| Crystal | Space group | Theory | Mass per unit volume [g/cm^3] | Energy above the lowest-energy combination of other phases [meV per atom] | Cohesive energy [eV per atom] |
|---|---|---|---|---|---|
| Ba$_2$CuO$_6$Te | #12 | r²SCAN+rVV10 | 6.68 | -21 | 4.90 |
| CuRb$_2$S$_4$V | #70 | r2SCAN meta-GGA | 2.33 | 122 | 3.83 |